Computed values

r2SCAN+rVV10 gives a film of Cu(100) [Fm-3m] on ZnO2H2(101) [P212121] a shortest nearest-neighbor distance across the interface of 2.05 Å and an interface dipole of 0.294 eV.

r2SCAN+rVV10 gives a film of CdSe(110) [F-43m] on InGaAs2(100) [P-4m2] [zincblende (110)] a work of separation of 1.20 J m⁻², a shortest nearest-neighbor distance across the interface of 2.48 Å and an interface dipole of -0.00304 eV.

r2SCAN+rVV10 predicts that a film of AlN(11-20) [P63mc] on K3AuO(110) [Pm-3m] has a work of separation of 0.315 J m⁻², a shortest nearest-neighbor distance across the interface of 2.85 Å and an interface dipole of 1.13 eV.

r2SCAN+rVV10 gives a film of NdPdBi(110) [F-43m] on Si(110) [Fd-3m] a work of separation of 1.88 J m⁻², a shortest nearest-neighbor distance across the interface of 2.41 Å and an interface dipole of -1.49 eV.

r2SCAN+rVV10 predicts that a film of WSi2(001) [I4/mmm] on NbTe2(20-1) [C2/m] has a work of separation of 1.01 J m⁻², a shortest nearest-neighbor distance across the interface of 2.59 Å and a ΔΦ (film relative to the substrate) of -0.481 eV.

r²SCAN predicts that MnCoGa (I4mm) has an average volume per atom of 13 A^3/atom.

r2SCAN+rVV10 predicts that 1L-PtTe2 supported on Rh(111) (remark: the sheet didn't stay whole) has an unrelaxed work of separation W_sep of 2.04 J m⁻², a vertical separation dz at the interface of 2.34 Å, a WF of the contact of 5.28 eV and an E_vac(with sheet) − E_vac(without sheet) of -0.501 eV.

r2SCAN+rVV10 gives the Au(111)–corundum-structured Al2O3(11−20) interface (remark: this method failed a lab check: a work of adhesion's change between two substrates) a work of separation of 0.670 J m⁻², a W_adh (upper limit 2 × metal surface energy) of 0.669 J m⁻² and an angle of contact of 117 degrees. In experiments on Au on Al2O3, the work of adhesion is 0.265 J/m² (liquid metal, sessile drop).

r2SCAN+rVV10 with HSE06 band edges predicts that SrZrO3(100) [Pm-3m] covered by InSe(0001) [R3m] has a hole barrier from the film into the substrate of 0.340 eV and an electron barrier from the substrate into the film of -3.39 eV.

r2SCAN+rVV10 with HSE06 band edges predicts that a VIr3(100) [Pm-3m]/ZnGa2Se4(100) [I-4] stack (remark: this method failed a lab check: a barrier's change between two metals on one substrate) has an electron injection barrier of 1.27 eV and a hole injection barrier of 1.16 eV.

r2SCAN+rVV10 predicts that a film of Mo5Si3(110) [I4/mcm] on GaSb(110) [F-43m] has a shortest nearest-neighbor distance across the interface of 2.40 Å and an interface dipole of 0.0474 eV.

r2SCAN+rVV10 predicts that a film of Ca2Sn(100) [Pnma] on Ba2PCl(01-12) [R-3m] has a work of separation of 0.866 J m⁻², a shortest nearest-neighbor distance across the interface of 2.67 Å and an interface dipole of 1.91 eV.

r2SCAN+rVV10 predicts that Fm-3m Al(100) on Cmmm Nb5B6(010) has a work of separation of 4.09 J m⁻², a shortest nearest-neighbor distance across the interface of 2.51 Å and a ΔΦ (film relative to the substrate) of 0.398 eV.

r2SCAN+rVV10 predicts that the W(110)–polar orthorhombic hafnia-structured ZrO2(100) interface has a film–substrate separation of 1.45 Å.

r2SCAN+rVV10 with HSE06 band edges predicts that a vertical CF/CdPSe3 heterostructure of monolayers (remark: this method failed a lab check: barrier for holes) has a hole barrier from the bottom layer into the top layer of 2.81 eV.

r2SCAN+rVV10 with HSE06 band edges gives a NiSi(001) [Pnma]/In4Se3(010) [Pnnm] stack (remark: this method failed a lab check: a barrier's change between two metals on one substrate) an electron injection barrier of 0.0880 eV and a hole injection barrier of 0.535 eV.